Simulation summary

Task: estimate the r2SCAN+rVV10 result for Ir2Hf (Cmmm, #65).
Answer: formation energy -0.92 eV/atom

Task: estimate the Stillinger-Weber (force field) result for Zn3STe2 (P63mc, #186).
Answer: lowest optical phonon at the zone centre (negative if imaginary) 33.35 cm⁻¹

Task: estimate the SevenNet-l3i5 (machine-learned potential) result for NiLiTe2 (R-3m, #166).
Answer: formation energy -0.39 eV/atom

Task: estimate the TASK result for CdCaBaTe3 (Cmcm, #63).
Answer: hole mass (harmonic mean over directions) 0.472 m_e

Task: estimate the PBEsol result for ordered Hf0.5Zr1.5Pd (P4mm, #99) (at 4 GPa).
Answer: density of states within about 0.2 eV of the Fermi level 0.652 states/eV per atom

Task: estimate the optPBE-vdW result for cuprous chromite (CuCrO2) (Cmcm, #63) (uniaxially strained by -1.5% along [100]).
Answer: net magnetic moment 0.00 μB/atom

Task: estimate the HSE06 result for Ag4Rh (I4/m, #87) (uniaxially strained by -1.2% along [001]).
Answer: calculated band gap 0.00 eV

Task: estimate the PET-MAD-S 1.6 (machine-learned potential) result for ordered LuCl1.5I1.5 (P-6, #174).
Answer: elastic constant C44 12.14 GPa and Poisson's ratio (Hill average) 0.246

Q: What does rVV10 give for Y2In2SeS5 (Cm)?
A: The bulk modulus is 40 GPa.

Q: What does HISS+SOC give for Mg2ScPd2 (C2/m) (remark: doubtful: it relaxed to a cell whose proportions differ from the given one's by over 8%; without LO-TO splitting)?
A: The highest zone-center phonon frequency is 292 cm-1.

Q: What does HSE06 give for CoPt2Ni (P4/mmm, #123)?
A: The calculated band gap is 0.00 eV.

Q: What does r2SCAN give for AlBP2 (Pmn21, #31) ([001] axis strained by +2.4%, remaining dimensions unchanged)?
A: The calculated band gap is 0.92 eV.

Q: What does r2SCAN give for NbCo2Si2 (I4/mmm, #139) (ε_biax = +0.8% in the (100) plane)?
A: The lowest optical phonon at the zone centre (negative if imaginary) is 146.1 cm⁻¹.

Q: What does r2SCAN give for IrFeLaSi2 (I-4m2, #119) (remark: without LO-TO splitting)?
A: The highest zone-center phonon frequency is 417 cm-1.

Task: estimate the vdW-DF-cx result for Al3Rh2Ti (P4/mmm, #123).
Answer: formation energy -0.84 eV/atom

Q: What does PBEsol give for GaCo3Sc2 (R-3m, #166)?
A: The elastic constant C33 is 254.9 GPa, the elastic constant C44 is 51.17 GPa, the Poisson's ratio (Hill average) is 0.319, the longitudinal speed of sound in a polycrystal is 5.962 km/s, the transverse speed of sound in a polycrystal is 3.074 km/s and the elastic Debye temperature is 429.1 K.

Task: estimate the rSCAN result for V2NbSiC4 (P3m1, #156).
Answer: density of states within about 0.2 eV of the Fermi level 0.585 states/eV per atom

Q: What does DD-RSH-CAM give for TiAg3LiSe4 (P-43m, #215)?
A: The calculated band gap is 2.72 eV.

Q: What does r2SCAN give for InCuPt2 (Pmmm, #47)?
A: The electron-phonon coupling constant λ is 0.142 and the electrons' mean free path at 300 K is 32.48 nm.

Q: What does LDA give for Ag2ZnSiS4 (Pmn21) (remark: doubtful: it includes the strain energy of another functional's geometry)?
A: The formation energy is -0.54 eV/atom.

Q: What does HISS+SOC give for SnCdCu2STe3 (Cm, #8) (at 2 GPa)?
A: The calculated smallest direct gap is 1.131 eV.

Q: What does r2SCAN give for CuBa2O3 (Immm, #71)?
A: The lattice constant a is 3.801 Å, the lattice constant b is 4.117 Å, the lattice constant c is 13.05 Å, the density is 6.281 g/cm³, the mean distance to the nearest neighbour is 2.195 Å and the shortest distance from Cu to its first shell of neighbours is 1.914 Å.

Q: What does r2SCAN+D3(BJ) give for B7NAs6 (I-4m2, #119)?
A: The calculated smallest direct gap is 0.528 eV.

Task: estimate the r2SCAN result for AlYSc2N4 (P3m1, #156) (remark: doubtful: two programs disagree under PBEsol).
Answer: birefringence (extraordinary less ordinary index) 0.027

Task: estimate the WC result for BaSiN2 (I-42d).
Answer: formation energy -1.39 eV/atom

Task: estimate the PBEsol result for Al2FeMn (P4/mmm, #123).
Answer: lattice constant a 2.852 Å, lattice constant c 5.909 Å, density 5.691 g/cm³, mean distance to the nearest neighbour 2.469 Å, shortest distance from Al to its first shell of neighbours 2.437 Å and longest distance from Al to its first shell of neighbours 2.852 Å

Q: What does r2SCAN-L give for InZr3 (Pmmm, #47)?
A: The density of states within about 0.2 eV of the Fermi level is 1.240 states/eV per atom.

Task: estimate the PET-OMAD-S (machine-learned potential) result for ordered AlAs0.2Sb0.8 (R3m, #160).
Answer: shear modulus (Hill average) 29.34 GPa, Young's modulus (Hill average) 74.40 GPa, elastic constant C11 97.34 GPa, elastic constant C12 33.03 GPa, elastic constant C13 28.91 GPa and elastic constant C33 104.3 GPa

Q: What does r2SCAN+SOC give for Cs2ZnCl5 (P4/mmm)?
A: The density of states within about 0.4 eV of the Fermi level is 1.180 states/eV per atom.

Q: What does HISS give for SrMn2Sb2 (P-3m1) (+2% biaxial strain in the (0001) plane, other dimensions held) (remark: not the ground state; doubtful: it relaxed to a cell whose proportions differ from the given one's by over 8%)?
A: The net magnetic moment is 2.00 μB/atom.

Q: What does LDA give for PbCsSb (P63mc, #186)?
A: The elastic constant C13 is 15.91 GPa, the elastic constant C33 is 40.04 GPa, the elastic constant C44 is 16.62 GPa, the Poisson's ratio (Hill average) is 0.270, the longitudinal speed of sound in a polycrystal is 2.574 km/s and the transverse speed of sound in a polycrystal is 1.445 km/s.

Task: estimate the vdW-DF-cx result for Ca4RbKCs2Sb4 (I4mm, #107) ([100] axis strained by -1.5%, remaining dimensions unchanged).
Answer: energy relative to the unstrained cell 1.130 meV/atom and uniaxial stress, positive in tension -0.599 GPa